Computed values

crystal & system & functional & Hirshfeld charge on the Mn atom [e] & Hirshfeld charge on the amido ligand [e] & least positive Hirshfeld charge on one carbonyl ligand [e] & most positive Hirshfeld charge on one carbonyl ligand [e] & Hirshfeld spin population on the Mn atom & Hirshfeld spin population on the amido ligand \\
\hline
gaseous Mn(NH2)(CO)3⁻ & doublet, anion of: amidotricarbonylmanganese & ωB97X-D3(BJ) & -0.04 & -0.26 & -0.24 & -0.23 & 0.89 & 0.03 \\